DFT results

one H atom captured in an O vacancy in a-InGaZnO_x (In:Ga:Zn = 3:1:1), site-averaged
functional: HISS
remark: a learned potential made the glass; not checked against measurements; in r2SCAN it would probably ionise first at some sites
smallest single-jump barrier for metal-bonded H to form a hydroxyl group, charge state +1: 1.39 eV
Ea,min of a single metal-to-metal H hop, q = +1: 1.47 eV

H_i in amorphous InGaZnO4 with a low mass density of 5.53 g/cm³, 4-site average, 2 Zn around the site
functional: HSE
remark: a learned potential made the glass; not checked against measurements; in r2SCAN it would probably ionise first at some sites
Ea,min of a single metal-to-metal H hop, q = -1: 0.83 eV

V_O in amorphous In-Zn-O (In:Zn = 5:1 at. ratio), mean for 7 oxygen sites, each surrounded by 3 In
functional: HSE
remark: a learned potential made the glass; not checked against measurements
minimum single-hop barrier for vacancy migration, q = +2: 0.50 eV